Calculated properties

## Al<sub>6</sub>As<sub>3</sub>Sb<sub>2</sub>P [#8]
PBE results
remark: doubtful
electron effective mass m*: 0.32 m_0

## ScInO<sub>3</sub> [#33]
SCAN results
electron effective mass m*: 0.38 m_0

## Ca4Ti2SiGeO12 [I4/mmm]
PBE results
remark: doubtful
electron effective mass m*: 0.56 m_0

## Ba<sub>5</sub>Ta<sub>2</sub>Nb<sub>2</sub>O<sub>15</sub> [#164]
r2SCAN results
electron effective mass m*: 0.90 m_0